| crystal | symmetry | theory | calculated bandgap energy [eV] | experiment |
|---|---|---|---|---|
| CaRh2Ge2 | I4/mmm | DFT-HSE06 | 0.0 | - |
| TcO(SO4) | C2/c | DFT-r2SCAN | 0.6 | - |
| CeB12H12 | P31c | DFT-HSE06 | 1.1 | - |
| NbFeTe$_2$ | Pmna | DFT-HSE06 | 0.0 | - |
| SnCoCu$_2$Se$_4$ | I-4 | DFT-HSE06 | 1.1 | - |
| TcCoO$_4$Br | P-1 | r2SCAN+U+rVV10 | 1.5 | - |
| Cr$_2$CaO$_4$ | Pmmn | r2SCAN+U | 3.2 | - |
| Ti$_3$Mn$_5$CaSr$_7$O$_{24}$ | Cm | r2SCAN+U | 0.8 | - |
| EuNa$_4$Ge$_2$S$_6$ | C2 | DFT-HSE06 | 2.5 | EuNa4Ge2S6 (monoclinic): band gap = 2.15 eV |
| SnMg$_3$Rb$_4$Cl$_{12}$ | Im-3m | DFT-HSE06 | 4.6 | - |
| VTl$_2$KSe$_4$ | I-42m | DFT-HSE06 | 2.2 | - |
| NiHgNa$_2$F$_7$ | Imma | DFT-HSE06 | 3.3 | - |
| FeCuAsO$_6$ | C2/c | DFT-HSE06 | 2.2 | - |
| La$_7$BCl$_{12}$ | R-3 | r2SCAN+rVV10 | 0.0 | - |
| Co$_2$NaRb$_3$Cl$_8$ | P-3m1 | DFT-HSE06 | 4.6 | - |
| Ni$_{10}$ScLa | Pmmm | DFT-r2SCAN | 0.0 | - |
| MgSnS$_3$O$_{12}$ | R3c | DFT-HSE06 | 4.6 | - |
| RaThAs2 | R-3m | DFT-HSE06 | 0.7 | - |
| TaKS$_5$ | P2$_1$/c | DFT-HSE06 | 2.4 | - |
| TlCsSe$_4$ | Cm | DFT-HSE06 | 0.4 | - |
| PON$_3$F$_2$ | P-1 | DFT-HSE06 | 6.4 | - |
| Ag$_3$LaCa$_2$ | P4/mmm | DFT-r2SCAN | 0.0 | - |
| ZnAu$_6$Cu$_2$ | P4$_2$/mnm | DFT-r2SCAN | 0.0 | - |
| Rb2CeU3O12 | R-3m | DFT-HSE06 | 3.6 | - |
| ZrAs$_2$Te | Pm | DFT-HSE06 | 0.2 | - |
| CuZnMnSnSe4 | I-4 | DFT-HSE06 | 0.4 | - |
| NpRb$_5$O$_6$ | C2/m | DFT-r2SCAN | 1.6 | - |
| GdPoI | Pmmn | DFT-HSE06 | 1.6 | - |
| CoSBr | Pmmn | DFT-HSE06 | 1.1 | - |
| PaHSBr | R3m | DFT-HSE06 | 2.1 | - |
| C$_{13}$H$_7$F$_4$N | Pc | DFT-HSE06 | 3.1 | - |
| Rb$_6$H$_4$Se | Cmcm | DFT-HSE06 | 3.1 | - |